| Formula | Symmetry | System | Method | Remark | Result |
|---|---|---|---|---|---|
| Hg4Se3Te | R3m | - | r²SCAN | - | formation energy -0.2 eV per atom |
| BiCoS | Pmn21, no. 31 | biaxially strained by +1.5% in the (010) plane | r²SCAN | - | lattice constant a 3.743 Å; lattice constant b 4.922 Å; lattice constant c 6.044 Å; density 8.947 g/cm³; mean distance to the nearest neighbour 2.399 Å; shortest distance from Co to its first shell of neighbours 2.305 Å |
| ordered In0.2Al0.8Sb0.8P0.2 | Cm, no. 8 | - | LDA | doubtful: it includes the strain energy of another functional's geometry | formation energy -0.2 eV per atom |
| ZrAg2Cl6 | R-3, no. 148 | biaxially strained by +1% in the (0001) plane | HSE06+D3(BJ) | - | calculated band gap 4.1 eV |
| PbCdF6 | R-3, no. 148 | - | HSE06 | doubtful: it relaxed to a cell whose proportions differ from the given one's by over 8% | calculated smallest direct gap 4.264 eV |
| K3Rb3OTe2 | Fmm2, no. 42 | - | HSE06 | - | calculated smallest direct gap 2.082 eV |
| ordered ZrPtGe0.5Sn0.5 | R3m, no. 160 | - | r²SCAN | without LO-TO splitting | highest zone-center phonon frequency 233 cm⁻¹ |
| PtLaI | P-3m1, no. 164 | biaxially strained by +2.25% in the (0001) plane | HSE06+D3 | - | strain normal to the (0001) plane -2.504 % |
| Ni4Zn3Al | I4/mmm | - | SevenNet-l3i5 (machine-learned potential) | - | elastic constant C44 75.61 GPa; Poisson's ratio (Hill average) 0.390; longitudinal speed of sound in a polycrystal 5.106 km/s; transverse speed of sound in a polycrystal 2.171 km/s; elastic Debye temperature 318.4 K |
| Cs2PbZn2O4 | C2/m | - | r²SCAN | - | formation energy -1.4 eV per atom |
| Al3BSb3As | Amm2 | - | r²SCAN | - | volume 25 Å³ per atom |
| GaZnHf2 | Fm-3m, no. 225 | - | GGA-PBEsol | without LO-TO splitting | highest zone-center phonon frequency 179 cm⁻¹ |
| Al2Ni3AuTi2 | P-4m2, no. 115 | - | HSE06 | without LO-TO splitting | highest zone-center phonon frequency 327 cm⁻¹ |
| Co3V2 | I4/mmm, no. 139 | under 4 GPa | GGA-PBEsol | without LO-TO splitting | highest zone-center phonon frequency 312 cm⁻¹ |
| MgLu3O | Pmmm | - | HSE06 | without LO-TO splitting | highest zone-center phonon frequency 344 cm⁻¹ |
| MAX-phase GaMo2C | - | - | LDA | - | density of states within about 0.2 eV of the Fermi level 0.548 states/eV per atom |